{"formula": "diamond cubic Si", "sg": "Fd-3m", "case": "C on Si's site next to interstitial Cl, charge +1, C1 symmetry, local vibrational mode: the 3rd highest of 3", "xc": "PBEsol at r2SCAN's lattice", "harmonic mode frequency ω (64-site supercell, Brillouin zone sampled at one point) [1/cm]": 584}
{"formula": "α-cristobalite SiO2(101) with 4.9 single silanols per nm²", "case": "band of the Si-O stretch of OH bonded to Si (mixed with the bend of OH bonded to Si; motion of the slab's own bonds; one mode per cell) at the reacting site before the step Hf-O-H* + SiH3(NiPr2) → Hf-O-SiH3* + HNiPr2 (earlier: HfCl4 binds at O-H and loses Cl as HCl, then H2O replaces the grafted group's Cl with OH, releasing HCl (three times)), 1.6 nm² cell", "xc": "r2SCAN+rVV10", "remark": "such values missed their lab check in r2SCAN+rVV10", "harm. freq. [1/cm]": 934}